First-principles data

Al3Ga5P4As4 (#2)
functional: DFT (LDA)
remark: doubtful: it includes the strain energy of another functional's geometry
formation energy per atom: -0.13 eV atom⁻¹

SrScCuSSe2 (#63)
functional: DFT-r2SCAN
directionally averaged hole effective mass (harmonic mean): 0.485 m_0

Mg3RuPd2Sn3(10-10) surface (#189), film 13.1 angstroms in thickness
functional: HISS
work function φ: 4.40 eV

MgLa3Al2 (#164)
functional: r²SCAN+D3(BJ)
near-Fermi-level density of states (DOS, window half-width ≈ 0.4 eV): 0.676 states/eV per atom

MnNi3Te2Se2 (#35)
functional: DFT-r2SCAN
remark: doubtful: the cells may be in different spin or electronic states, so their differences needn't come from the stated change
formation energy referenced to the P-43m phases of MnNi3Se4 and MnNi3Te4: 44.91 meV per atom

2H-GaP, Se-on-Ga substitution, x_Se = 6.25%
functional: DFT-r2SCAN
total magnetization of the cell: 1 Bohr magnetons
highest spin moment of any atom: 0.301 Bohr magnetons

HfVO4 (#13)
functional: DFT-PBEsol
remark: without LO-TO splitting
highest-frequency Γ mode without LO–TO splitting: 779 cm^-1

NbW2Mo4(100) surface (#69), film 4.7 angstroms in thickness
functional: DFT-HSE06
work function φ: 3.87 eV